Simulation summary

We ran transition-state theory on HSE06-D3(BJ)//r2SCAN+rVV10 on the reaction [C2H3O2]* + Ti(NMe2)4 → NMe2* + [C2H3O2]Ti(NMe2)3 (Ti(NMe2)4 = tetrakis(dimethylamido)titanium) at a full inhibitor layer of acetic acid (bound by AcOH + OH* → C2H3O2* + H2O; 3.4 per nm²) on a-SiO₂ (4.1 OH/nm²) (10 Pa gas pressure, 1.45 nm² cell) (remark: not checked against measurements; from a constrained structure, not a true saddle; one patch of a glass that a learned potential made; the separated products may be too high; the slab has a lower form; with estimated vibrations) and found that its base-10 logarithm of the per-site net rate in s⁻¹ at 150 °C, assuming no competing reactions is -8.8, its base-10 logarithm of the per-site net rate in s⁻¹ at 250 °C, assuming no competing reactions is -8.4 and its base-10 logarithm of the per-site net rate in s⁻¹ at 350 °C, assuming no competing reactions is -8.1.